r2SCAN+rVV10 predicts that RhVS4 (P1) has an E_f of -0.79 eV per atom.